Computed values

[ωB97X-D3(BJ)] gaseous TiCl3(NCO), name: trichloro(isocyanato)titanium: zero-point energy EZP = 0.489 eV, ω_min (harmonic) = 12 cm^-1, harmonic wavenumber of the highest-frequency mode = 2338 cm^-1
[HSE06 on r²SCAN geometries] In-Zn-O in the amorphous phase (In:Zn at. ratio 1:2), In atom (bonded to 5 O and 1 H; to 6 O without the defect; 1.97 Å from the defect) at an O vacancy holding one H (charge -1; as H on metal; the missing O was bonded to 2 In and 2 Zn; nearest metals Zn at 1.9 Å, Zn at 2.0 Å, In at 2.2 Å, In at 2.4 Å and Zn at 3.3 Å) (remark: such values missed their lab check, which had only other elements; a learned potential made the glass; it may ionize in a larger cell; metals trap two of the electrons, and in HSE06 such forms are almost never as stable as charge +1): ¹¹⁵In quadrupolar coupling constant C_Q = -41 MHz
[r2SCAN] non-crystalline InGaZnO₄, O atom (bonded to 3 Ga; 3.66 Å from the defect) at an O vacancy holding two H (charge +2; as one H on metal and a hydroxyl; the missing O was bonded to 2 In and 1 Ga; nearest metals Ga at 1.8 Å, In at 2.1 Å, In at 3.0 Å, Ga at 3.7 Å and Ga at 3.7 Å) (remark: such values missed their lab check; a learned potential made the glass): oxygen-17 quadrupolar coupling C_Q = 4.87 MHz, quadrupole asymmetry parameter η = 0.40
[r²SCAN+rVV10//rev-vdW-DF2] atomic chlorine adsorbed as a layer on Rh(111), supercell area of 1.01 nm² (remark: the slab's lower magnetic state isn't used): average formation energy per adsorbate with respect to Cl₂ gas, 8.9 adsorbates/nm² = -2.01 eV, average formation energy per adsorbate with respect to Cl₂ gas, 10.9 adsorbates/nm² = -1.71 eV, average formation energy per adsorbate with respect to Cl₂ gas, 11.9 adsorbates/nm² = -1.61 eV
[ωB97M-V//r²SCAN+rVV10] H-terminated Si(001)-(2×1), reaction SiH4(g) + H* → SiH3* + H2(g) (exchange with a surface group; the molecule's Si atom gives one of its own H atoms to the leaving group, and takes the surface's) at a surface Si atom, 2.36 nm² supercell (remark: not checked against measurements): forward reaction barrier from the adsorbed state = 2.57 eV, ETS − E(separated reactants) = 2.31 eV, reverse barrier from the adsorbed products = 2.45 eV, energetic span δE, max(Ej − Ei) with state j after state i, desorption included = 2.57 eV
[r²SCAN+rVV10] a shorted capacitor of polar (Pca21) Hf0.5Zr0.5O2 (111) between W-ended WN(0001) electrodes, 6 cation planes thick, ordered alloy, NiAs-type WN strained to fit the film, abrupt single-domain model, polarization counted from cubic fluorite (remark: this method missed its lab check; includes any change in the interface's bonding): change in electron Schottky barrier height on polarization reversal (P away from minus toward the electrode) = -0.63 eV, ferroelectric modulation of the electron barrier height after scaling to a thick film (polarisation away from minus towards the electrode) = -0.49 eV, effective charge-screening length l_eff = -0.068 Å
[B2GP-PLYP-D3(BJ)//ωB97X-D3(BJ)] gas-phase dissociative electron attachment e⁻ + SnMe2Br → SnMeBr⁻ + CH3 (remark: not checked against measurements): thermochemical reaction threshold ΔE(0 K) = 0.06 eV
[PBEsol on r²SCAN geometries] amorphous HfO2 and amorphous SiO2 between TiN(001) electrodes with 1.7 more O per nm², model's 20 N atoms bonded to five Ti in the electrode in a stack (remark: atoms' shifts narrowly missed their lab check; one small model of the interface): mean N 1s XPS binding-energy shift (initial-state approximation, referenced to the mean line position inside the electrode) = -0.47 eV, lowest nitrogen 1s core-level binding-energy shift (initial state) from the average over the interior of the electrode = -0.65 eV, highest N 1s binding energy shift in the initial-state approximation, relative to the average binding energy in the electrode interior = -0.23 eV
[CCSD(T)//ωB97X-D3(BJ)] gas-phase dissociative ionization e⁻ + Hdmae → (CH3)2NCHCH2OH + H⁺ + 2 e⁻, parent molecule: 2-dimethylaminoethanol: thermochemical reaction threshold ΔE(0 K) = 17.52 eV
[HSE06] wurtzite Al0.83Sc0.17N with La on 2.08% of the cation sites, stress-free, one quasi-random Al39Sc8LaN48 cell, single domain (remark: the same calculation in r2SCAN+rVV10 missed its lab check): piezoelectric charge constant d33 = 10.8 pm/V, piezoelectric charge constant d31 = -4.2 pm/V, piezoelectric charge constant d15 = -3.4 pm/V, effective d33,f of a film clamped by its substrate, along c = 7.05 pm/V
[ωB97M-V//ωB97X-D3(BJ)] the gas-phase dissociation GeMe2(NMe2)⁺ → GeMe(NMe2)⁺ + CH3 (remark: not checked against measurements): ΔE of dissociation at 0 K = 3.60 eV
[scalar-relativistic r²SCAN] isolated neutral Ca–Bi atom pair, lowest-lying electronic state obtained: highest occupied one-electron energy level at an internuclear separation of 0.7 Å = -3.14 eV, highest occupied one-electron energy level at an internuclear separation of 0.8 Å = -3.34 eV, highest occupied one-electron energy level at an internuclear separation of 0.9 Å = -3.58 eV, highest occupied one-electron energy level at an internuclear separation of 1 Å = -4.51 eV, highest occupied one-electron energy level at an internuclear separation of 1.1 Å = -4.07 eV, highest occupied one-electron energy level at an internuclear separation of 1.2 Å = -3.33 eV
[r²SCAN+SOC + Boltzmann transport with a constant mean free path] Heusler AlScPd₂, geometry optimized at the r²SCAN level (remark: not checked against measurements; the lattice has imaginary phonons at 295 K in one or more functionals): orbital MR (B ⊥ I, Bλ = 100 T nm, three-axis average) = 0.72 %, orbital MR (B ⊥ I, Bλ = 1000 T nm, three-axis average) = 25 %, orbital LMR at B × MFP = 100 T nm (mean of three axes) = 0.26 %, orbital LMR at B × MFP = 1000 T nm (mean of three axes) = 7.3 %
[CCSD(T)//ωB97X-D3(BJ)] dissociative electron attachment to gas-phase AlH₃(PH₃) yielding AlH₂(PH₃)⁻ + H (remark: not checked against measurements): thermochemical reaction threshold ΔE(0 K) = 2.75 eV
[HSE06 + a hydrogenic model with r²SCAN's band mass] alpha-germanium telluride (space group R3m), interstitial Li (Liᵢ) (remark: a lower state may be missing; spin-orbit coupling matters here, and is left out; this method missed its lab check): E(1+/0) - E_VBM = 0.73 eV, donor ionization energy (1+/0) = 0.00 eV
[scalar-relativistic r²SCAN] an isolated pair of neutral Ar and Y atoms, lowest electronic state found, relative to the separate atoms (remark: not checked against measurements): V(r = 0.25 Å) = 7691.8 eV, V(r = 0.3 Å) = 5043.6 eV, V(r = 0.35 Å) = 3511.7 eV, V(r = 0.4 Å) = 2511.2 eV, V(r = 0.45 Å) = 1785.2 eV, V(r = 0.5 Å) = 1302.5 eV
[transition-state theory on r²SCAN+rVV10] single Al adatom at a B-type step on Al(111) with 50% Sb in the edge row, at every other site (remark: this method missed its lab check on barriers; the added element's arrangement is assumed): per-path rate constant for adatom hopping on the terrace at 25 °C = 1.7e+11 s⁻¹
[detailed balance with unit sticking on optB88-vdW//rev-vdW-DF2] EtCpH/Co(0001), EtCpH: 1-ethylcyclopentadiene (remark: the same calculation in rev-vdW-DF2 missed its lab check on binding energies): log₁₀ of the desorption rate coefficient in s⁻¹ at 200 °C = 1.0, log₁₀ of the desorption rate coefficient in s⁻¹ at 300 °C = 4.0, log₁₀ of the desorption rate coefficient in s⁻¹ at 400 °C = 6.1
[HSE06 (partly with r²SCAN force constants) + T-matrix and Boltzmann transport] c-boron phosphide, Ge substituting for B (GeB), defect charge +1, concentration 1e20 cm⁻³, carrier-phonon scattering not included (remark: the same calculation in r2SCAN missed its lab check on dopants that give free carriers; from a small supercell, whose images affect the defect strongly): mean rate of pure mass-difference scattering of phonons by defects at 1.5 THz = 0.15 ns⁻¹, mean rate of pure mass-difference scattering of phonons by defects at 2 THz = 0.52 ns⁻¹, mean rate of pure mass-difference scattering of phonons by defects at 3 THz = 3.8 ns⁻¹, mean rate of pure mass-difference scattering of phonons by defects at 4 THz = 23 ns⁻¹, mean rate of pure mass-difference scattering of phonons by defects at 6 THz = 250 ns⁻¹, mean rate of pure mass-difference scattering of phonons by defects at 8 THz = 85 ns⁻¹
[scalar-relativistic MP2] isolated neutral He–Mg atom pair, lowest potential curve found, separated-atom asymptote set to zero (remark: not checked against measurements): V(r = 0.25 Å) = 395.4 eV, V(r = 0.3 Å) = 273.1 eV, V(r = 0.35 Å) = 200.2 eV, V(r = 0.4 Å) = 154.1 eV, V(r = 0.45 Å) = 122.6 eV, V(r = 0.5 Å) = 98.84 eV
[RPBE//rev-vdW-DF2] reaction Ru(acac)2* → Ru(CH3C(O)CC(CH3)O)(acac)* + H* on Al-terminated RuAl(100), acac: acetylacetonate (remark: this method puts whole depositions too far uphill): ΔEr (each adsorbed species calculated separately) = -0.15 eV
[transition-state theory on r²SCAN+rVV10] methylated amorphous SiO₂ as a model for SiOCH, with 2.8 Si–CH₃ nm⁻² and 1.4 OH nm⁻², reaction O-H* + HfCpCl3 → O-HfCl3* + CpH (HfCpCl3 = trichloro(cyclopentadienyl)hafnium), 1.45 nm² surface unit cell, gas-phase pressure of 10 Pa (remark: this method missed its lab check on sticking probabilities; one patch of a glass that a learned potential made; the slab may have a lower form; with estimated vibrations): log10 of the first-order pre-exponential factor for reaction of the adsorbed species in s⁻¹ at 250 °C = 12.8, base-10 logarithm of the unimolecular rate constant from the adsorbed state in s⁻¹ at 250 °C = 2.5
[ωB97M-V/SMD//B3LYP-D4] conversion of H₂SO₄ and Ga(OH)₂(AsH₂)(H₂O) to S(O)₂(OH)(OGa(OH)₂(H₂O)) and AsH₃ in aqueous medium, 1 M undissociated species in pure water, implicit solvent only (remark: checked against only a few measurements): change in Gibbs energy on reaction at 25 °C = -58.2 kJ mol⁻¹, electronic reaction energy ΔE = -72.2 kJ mol⁻¹
[HSE06 ΔSCF on r²SCAN geometries] 4H-silicon carbide, interstitial N (Nᵢ), 4H polytype, charge +1, on the C site with 4 Si at 1.88 to 1.90 Å, atom: Si with 1 N at 1.77 Å and 3 C at 1.83 to 1.89 Å, 1.8 Å from the defect (remark: such values missed their lab check; the frozen core may make Si's shifts 10 to 20% too large): Si 2p binding energy shift with respect to the corresponding site in the pristine bulk = 0.95 eV, Si 2p core-level binding energy shift relative to the average over Si sites in the perfect crystal = 0.93 eV